Computed values

1. HfTi2VN4 [P3m1]: mBEEF energy of formation -1.51 eV per atom
2. BaSr2O3 [Immm]: GGA-PBEsol (remark: doubtful) hole mass (harmonic mean over directions) 0.903 m_e
3. Ni3Cu [R-3m]: r²SCAN density of states within about 0.4 eV of the Fermi level 1.012 states/eV per atom, spin polarisation near the Fermi level -70.02 %, largest spin moment on one atom 0.801 μB
4. NiO2F [C222_1]: r²SCAN (remark: doubtful: two programs disagree under PBEsol) lattice constant a 5.229 Å